Calculated properties

Calculations on triclinic NaCuHgGeSSe3 (P1, no. 1) with r2SCAN yield an effective mass of electrons of 0.09 m0.
Calculations on Li2PbF6 (P-31m) with vdW-DF2 yield an effective mass of electrons of 0.85 m0.
With mBJ, we obtain for Ca6Se3Te2S (C2/m) (remark: doubtful) an effective mass of electrons of 0.45 m0.
With HSE12s+SOC, we obtain for orthorhombic Cs2KNaOAt2 (Immm, no. 71) an effective mass of electrons of 0.31 m0.
Calculations on rhombohedral ZnSc2HfO6 (R-3, no. 148) with TM (remark: doubtful) yield an effective mass of electrons of 2.29 m0.
Calculations on SiBiTe3 (R-3) with rVV10 yield an effective mass of electrons of 0.10 m0.
Calculations on trigonal Rb2YScS4 (P-3m1, no. 164) with r2SCAN yield an effective mass of electrons of 0.79 m0.
With r2SCAN, we obtain for monoclinic Ge4STe3 (C2/m, no. 12) (remark: doubtful: the gap is so narrow that the bands may be inverted) an effective mass of electrons of 0.05 m0.
With PBEsol, we obtain for hexagonal SrMgNI (P-6m2, no. 187) an effective mass of electrons of 0.20 m0.
Calculations on tetragonal KCaSb (P4/nmm, no. 129) with WC yield an effective mass of electrons of 0.23 m0.
Calculations on monoclinic SrSb2O4 (C2/m, no. 12) with mTASK yield an effective mass of electrons of 0.84 m0.
Calculations on monoclinic Sc4InAlN6 (C2/m, no. 12) with PBEsol yield an effective mass of electrons of 0.40 m0.
Calculations on monoclinic Sr2SeS2 (C2/m, no. 12) with PBEsol yield an effective mass of electrons of 0.33 m0.
With HSE06, we obtain for triclinic Ag2ZnSiSe3S (P1, no. 1) an effective mass of electrons of 0.17 m0.
With PBEsol, we obtain for Na5BiF8 (C2/m) (remark: doubtful: it relaxed to a cell whose proportions differ from the given one's by over 8%) an effective mass of electrons of 1.20 m0.
With OFR2, we obtain for cubic MgCuP (F-43m, no. 216) (remark: doubtful) an effective mass of electrons of 0.12 m0.
Calculations on Ag3NbS4 (I-43m) with MGGAC yield an effective mass of electrons of 1.72 m0.
With SCAN+rVV10, we obtain for rhombohedral Ag3CuS2 (R-3m, no. 166) an effective mass of electrons of 0.40 m0.
Calculations on Cr2AlGaS6 (Cm) with LDA yield an effective mass of electrons of 0.94 m0.
Calculations on tetragonal HfZrGe2O8 (I-4, no. 82) with LDA yield an effective mass of electrons of 0.79 m0.
Calculations on monoclinic Li2LaBiSe3S (Pm, no. 6) with PBEsol yield an effective mass of electrons of 0.35 m0.
Calculations on tetragonal LaCu2BiO2S2 (P4mm, no. 99) with LDA yield an effective mass of electrons of 0.30 m0.
Calculations on trigonal CaZn5O6 (P31m, no. 157) with LMBJ yield an effective mass of electrons of 0.39 m0.
With LDA, we obtain for trigonal Hf2SnS2Se4 (P3m1, no. 156) (remark: doubtful: the gap is so narrow that the bands may be inverted) an effective mass of electrons of 0.42 m0.